Computed values

With DFT-LDA, we obtain for Au substituting for Ag (site 1 of 3) in Ag6Cu (I4/mmm) (1 in 30) (remark: doubtful: it includes the strain energy of another functional's geometry) an energy of substitution of -0.2 eV.
Calculations on the (001) tetragonal Sc₂Ti₂Sn₂N surface (I4/mmm, #139) (film thickness 7.4 Å) with HSE06 hybrid DFT yield a computed band-gap energy of 0.0 eV.